Simulation summary

Compound & Symmetry & Case & Theory & Remark & Result \\
\hline
tetragonal Ge₃Si₂C & I4̄m2 & (100) facet, slab thickness 3.7 Å, H-passivated & MACE-MPA-0 (machine-learned potential) & - & surface energy γ relative to the bulk crystal and gas-phase H₂ -0.224 J m⁻² \\
orthorhombic Ti₅In₃ & Cmmm & Ga dopant on an In site (GaIn) (next to 4 In and 8 Ti), 1 in every 12 substituted & r2SCAN & - & density of states within about 0.4 eV of the Fermi energy 1.115 states/eV per atom \\
rhombohedral CoNi₂Al₄ & R3̄m & (0001) facet, 19.4 Å slab & HISS & - & workfunction 4.38 eV \\
rhombohedral In₃Ga₂P₄Sb & R3m & (112̄0) facet, 6.2 Å slab & HSE06 & doubtful: it includes the strain energy of another functional's geometry & surface energy per unit area 0.56 J m⁻² \\
cryolite-type sodium hexafluoroscandate & - & (001) facet, 12.2 Å slab & HISS & - & ionisation energy 9.98 eV \\
monoclinic K₂BeO₂ & P2₁/c & (010) facet, 8.6 Å slab & r2SCAN & - & conduction band minimum below the vacuum level 1.07 eV \\
tetragonal CdSn₇O₈ & P4mm & Au dopant on a Sn site (AuSn) (site 1 of 7), 1 in every 14 substituted & rVV10 & doubtful: the cells may differ in a second way, such as a distortion that only some of them made, so their differences needn't come from the stated change & density of states within about 0.4 eV of the Fermi energy 0.116 states/eV per atom \\
Zr5In & Cmmm & - & r2SCAN+D3(BJ) & doubtful: it includes the strain energy of another functional's geometry & heat of formation -0.19 eV/atom \\
monoclinic Ti₂Nb₃N₅ & C2/m & (001) facet, 19.4 Å slab & PBEsol & - & theoretical VBM–CBM gap 0.00 eV \\
wurtzite indium mononitride & - & F dopant on a N site (FN), 1 in every 18 substituted & r2SCAN & - & a 3.565 Å; lattice parameter c 5.781 Å; ⟨d⟩ from the doped site to its 4 NNs 2.365 Å; relative change in volume per atom 2.018 % \\
ScRhGe & Pnma & Y substituting for Sc, 1 in 8 & HSE06 & - & energy of substitution 0.20 eV \\
monoclinic SnGe₂Si₃C₂ & Pm & - & LDA & - & theoretical VBM–CBM gap 0.00 eV \\
WRuCu2Al6 & Amm2 & neutral Ru-on-Al antisite (site 1 of 6), 30-atom cell, from the pure elements & r2SCAN+D3(BJ)-ATM & - & formation energy 0.42 eV \\
monoclinic Ca₃Au₂Zn₉ & C2/m & neutral Ca vacancy (VCa) (next to 2 Au and 14 Zn), 28-atom simulation cell & PBEsol & - & density of states within about 0.4 eV of the Fermi energy 0.396 states/eV per atom \\
monoclinic Cu₂ZnSiSTe₃ & Cm & Cd dopant on a Zn site (CdZn), 1 in every 4 substituted & HSE06 & - & energy of substitution 0.09 eV \\
Ti3Pt & Pm-3n & Si substituting for Pt, 1 in 8 & r2SCAN & - & a 5.020 Å; ⟨d⟩ from the doped site to its 12 NNs 2.821 Å; relative change in volume per atom -0.170 % \\